NiGeF₆ in P3̄1c, no. 163 by r2SCAN+U → vibrational contribution to the free energy at 50 K 61 meV/atom, vibrational contribution to the free energy at 100 K 60 meV/atom, vibrational contribution to the free energy at 200 K 51 meV/atom, vibrational contribution to the free energy at 298 K 34 meV/atom, vibrational contribution to the free energy at 600 K -54 meV/atom, vibrational contribution to the free energy at 1000 K -228 meV/atom
calcium lanthanum platinum oxide CaLa₂PtO₆ in P2₁/c, no. 14, hole transport by HSE06 + spin-orbit coupling (remark: The holes are so heavy that they may hop rather than move in bands, which the calculation assumes) → S at carrier concentration 1e+18 cm⁻³ and T = 600 K 780 μV K⁻¹, S at carrier concentration 1e+19 cm⁻³ and T = 600 K 582 μV K⁻¹, S at carrier concentration 1e+20 cm⁻³ and T = 600 K 384 μV K⁻¹, S at carrier concentration 1e+21 cm⁻³ and T = 600 K 191 μV K⁻¹
YInTeSe in R3m by r2SCAN+rVV10 and r2SCAN → elastic tensor component C11 59.6 GPa, elastic tensor component C12 20.4 GPa, elastic tensor component C13 20.1 GPa, elastic tensor component C33 50.0 GPa, elastic tensor component C44 14.6 GPa, elastic tensor component C14 -1.8 GPa
Cu₂ZnSiTeS₃ in Cm, no. 8 by r²SCAN → avg. on-site spring constant k of Cu 65 N/m, avg. on-site spring constant k of Zn 90 N/m, avg. on-site spring constant k of Si 242 N/m, avg. on-site spring constant k of Te 160 N/m, avg. on-site spring constant k of S 158 N/m
calcium silver vanadium oxide CaAgVO₄ in Pnma, no. 62, n-type conduction by HSE06 + spin-orbit coupling → S at carrier concentration 1e+18 cm⁻³ and T = 900 K -729 μV K⁻¹, S at carrier concentration 1e+19 cm⁻³ and T = 900 K -531 μV K⁻¹, S at carrier concentration 1e+20 cm⁻³ and T = 900 K -334 μV K⁻¹, S at carrier concentration 1e+21 cm⁻³ and T = 900 K -150 μV K⁻¹
barium hafnium molybdenum oxide Ba₃Hf₂MoO₉ in C2/m, no. 12 by r2SCAN+U → calculated lowest direct bandgap 1.10 eV, calculated fundamental gap including spin–orbit effects 1.09 eV
Rb₂PO₃F (rubidium monofluorophosphate) in Pnma, no. 62, n-type conduction by r2SCAN + spin-orbit coupling → S at carrier concentration 1e+18 cm⁻³ and T = 600 K -491 μV K⁻¹, S at carrier concentration 1e+19 cm⁻³ and T = 600 K -295 μV K⁻¹, S at carrier concentration 1e+20 cm⁻³ and T = 600 K -122 μV K⁻¹
calcium arsenide Ca₂As in I4/mmm, no. 139, n-type conduction by HSE06 + spin-orbit coupling → maximum power factor divided by relaxation time at 900 K with a Seebeck coefficient magnitude of at least 100 μV/K 23 ×10¹⁰ W/(m K² s)
cesium gadolinium zinc telluride CsGdZnTe₃ in Cmcm, no. 63 by r2SCAN+rVV10 → Cs RMS displacement per axis at 298 K 0.160 Å, Gd RMS displacement per axis at 298 K 0.115 Å, Zn RMS displacement per axis at 298 K 0.134 Å, Te RMS displacement per axis at 298 K 0.117 Å
SrAl2H2 in P-3m1, electrons by r2SCAN + spin-orbit coupling (remark: The undoped crystal's own electrons and holes change the coefficient by 10 μV/K or more up to 10²⁰ per cm³ at 300 K, up to 10²⁰ at 600 K and up to 10²¹ at 900 K, and the second set's often at heavier doping and lower temperature too. Those values hang on the overlap, and on giving electrons and holes the same relaxation time. r2SCAN can close a real gap. HSE06 gives these bands no gap) → S at carrier concentration 1e+18 cm⁻³ and T = 600 K -28 μV K⁻¹, S at carrier concentration 1e+19 cm⁻³ and T = 600 K -29 μV K⁻¹, S at carrier concentration 1e+20 cm⁻³ and T = 600 K -34 μV K⁻¹, S at carrier concentration 1e+21 cm⁻³ and T = 600 K -40 μV K⁻¹
Ti₅GeSb₂ in I4/mcm, no. 140 by r²SCAN → avg. on-site spring constant k of Ti 138 N/m, avg. on-site spring constant k of Ge 179 N/m, avg. on-site spring constant k of Sb 179 N/m
CuCo4GaS8 in F-43m, electrons by HSE06 + spin-orbit coupling → S at carrier concentration 1e+18 cm⁻³ and T = 900 K -784 μV K⁻¹, S at carrier concentration 1e+19 cm⁻³ and T = 900 K -586 μV K⁻¹, S at carrier concentration 1e+20 cm⁻³ and T = 900 K -389 μV K⁻¹, S at carrier concentration 1e+21 cm⁻³ and T = 900 K -197 μV K⁻¹